First-principles data

We ran MACE-MPA-0 (machine-learned potential) on a substitutional lead impurity at the niobium site (14-fold site) in VNb<sub>3</sub>Ta<sub>4</sub> in P4/mmm, no. 123 (site fraction 1/12) and found that its substitution energy E<sub>sub</sub> is 0.8 eV. When PbRuYSi in P2<sub>1</sub>/m, no. 11 is calculated with SG4, the density of states N(E) averaged over approximately E<sub>F</sub> ± 0.4 eV is 0.381 states/eV per atom. We ran r2SCAN+rVV10 on a substitutional cobalt impurity at the vanadium site in AlIn<sub>2</sub>VO<sub>6</sub> in R3, no. 146 (site fraction 1/4) and found that its calculated width of the largest electronic gap close to E<sub>F</sub> is 0.623 eV and its calculated gap between the highest occupied and lowest unoccupied levels is 0.000 eV. When W<sub>2</sub>Ta<sub>2</sub>S<sub>7</sub>Te in P3m1, no. 156 is calculated with rVV10, the density of states N(E) averaged over approximately E<sub>F</sub> ± 0.4 eV is 0.376 states/eV per atom. We ran r2SCAN+SOC on a substitutional aluminum impurity at the boron site in InSrB<sub>2</sub>O<sub>6</sub> in R-3, no. 148 (site fraction 1/8) (remark: doubtful: it includes the strain energy of another functional's geometry) and found that its substitution energy E<sub>sub</sub> is -0.2 eV. When Eu<sub>2</sub>CN<sub>2</sub>Cl<sub>2</sub> in C2/m, no. 12 is calculated with HSE12, the calculated energy band gap is 3.7 eV. We ran rMS-RPBEl on a substitutional tantalum impurity at the zirconium site in PtZr<sub>4</sub>Si in P4/mcc, no. 124 (6.25% Ta-doped) and found that its density of states N(E) averaged over approximately E<sub>F</sub> ± 0.4 eV is 0.957 states/eV per atom. We ran optB86b-vdW on a substitutional arsenic impurity at the sulfur site (site 6 of 8) in MoWTa<sub>2</sub>S<sub>8</sub> in P3m1, no. 156 (site fraction 1/32) and found that its density of states N(E) averaged over approximately E<sub>F</sub> ± 0.4 eV is 0.428 states/eV per atom. When Zn<sub>3</sub>Au<sub>4</sub>Hf in Cmmm, no. 65 is calculated with DFT (r2SCAN), the volume per atom is 17 Å³/atom. We ran DFT (r2SCAN) on alpha-Bi<sub>2</sub>O<sub>3</sub> in P2<sub>1</sub>/c, no. 14 and found that its hole effective mass m<sub>h</sub>* harmonically averaged over directions is 1.197 m0. We ran DFT (PBEsol) on the (001) surface of CoErSi<sub>2</sub> in Cmcm, no. 63 (t<sub>film</sub> = 3.9 Å) and found that its ⟨d<sub>NN</sub>⟩ is 2.419 Å, its slab thickness d between the centres of the outermost atoms is 1.996 Å and its shortest interatomic contact is 2.249 Å. We ran DFT (LDA) on the (11-20) surface of Ga<sub>3</sub>N<sub>2</sub>P in P3m1, no. 156 (t<sub>film</sub> = 10.2 Å) and found that its CBM depth below vacuum is 4.7 eV. We ran DFT (LDA) on the (110) surface of AlIr<sub>2</sub>Ta<sub>2</sub>Sb in I-42d, no. 122 (t<sub>film</sub> = 6.4 Å) (remark: doubtful: it includes the strain energy of another functional's geometry) and found that its surface energy is 2.4 J/m². We ran TM on the (11-20) surface of Ti<sub>2</sub>ZrHfN<sub>4</sub> in R-3m, no. 166 (t<sub>film</sub> = 7.8 Å) (remark: doubtful: it includes the strain energy of another functional's geometry) and found that its surface energy is 3.1 J/m². We ran DFT (r2SCAN) on the (11-20) surface of In<sub>3</sub>Pd<sub>4</sub>Mg<sub>2</sub> in P-3m1, no. 164 (t<sub>film</sub> = 4.5 Å) and found that its work function is 4.2 eV. We ran DFT (r2SCAN) on Mn substituting for Ca in CaF2 in Fm-3m (1 in 8) and found that its cell length a is 5.404 Å, its average nearest-neighbor distance at the 8-coordinate dopant site is 2.285 Å and its change in cell volume per atom is -1.910 %. We ran BEEF-vdW on Ni<sub>7</sub>Co<sub>2</sub>Fe<sub>3</sub> in C2, no. 5 (remark: doubtful: it includes the strain energy of another functional's geometry) and found that its ΔE<sub>f</sub> is 0.0 eV atom⁻¹. When the (10-11) surface of Mg<sub>2</sub>SrP<sub>2</sub>O<sub>8</sub> in P-3, no. 147 (t<sub>film</sub> = 7.8 Å) is calculated with hybrid DFT (HSE06), the ⟨d<sub>NN</sub>⟩ is 1.666 Å, the slab thickness d between the centres of the outermost atoms is 6.392 Å and the shortest interatomic contact is 1.511 Å. We ran EAM (force field) on CuPd<sub>6</sub>Co<sub>4</sub>Fe in Pmm2, no. 25 and found that its G<sub>VRH</sub> is 58.15 GPa, its VRH Young's modulus is 157.7 GPa, its maximum zone-centre vibrational frequency of the computational cell is 254.4 1/cm, its VRH Poisson's ratio is 0.356, its isotropic aggregate V<sub>P</sub> is 5.002 km s⁻¹ and its transverse elastic wave velocity in the polycrystal is 2.366 km s⁻¹. We ran DFT (LDA) on GaMg<sub>3</sub>Ca<sub>2</sub> in R-3m, no. 166 and found that its ΔE<sub>f</sub> is -0.2 eV atom⁻¹. We ran DFT (PBEsol) on Hf2MoPtSi2 in Pmn21 and found that its density of states N(E) averaged over approximately E<sub>F</sub> ± 0.4 eV is 0.560 states/eV per atom, its G<sub>VRH</sub> is 90.34 GPa, its VRH Young's modulus is 235.1 GPa, its VRH Poisson's ratio is 0.301, its isotropic aggregate V<sub>P</sub> is 5.119 km s⁻¹ and its transverse elastic wave velocity in the polycrystal is 2.730 km s⁻¹. We ran DFT (r2SCAN) on Cu3Au-type Pt<sub>3</sub>Mn and found that its density of states N(E) averaged over approximately E<sub>F</sub> ± 0.4 eV is 0.683 states/eV per atom, its spin polarization near the Fermi level is 11.26 % and its highest spin moment of any atom is 4.120 μB. Experimentally, it has an ordered moment of 3.72 μB (for Mn, Mn site, incompletely ordered alloy, polarized neutron diffraction). We ran DFT (PBEsol) on a substitutional cadmium impurity at the mercury site (2-fold site) in Hg<sub>2</sub>OCl in P-1, no. 2 (site fraction 1/16) and found that its substitution energy E<sub>sub</sub> is -0.9 eV. When the (100) surface of Hg<sub>3</sub>BeS<sub>4</sub> in I-42m, no. 121 (t<sub>film</sub> = 5.6 Å) is calculated with DFT (PBEsol), the surface energy is 0.6 J/m².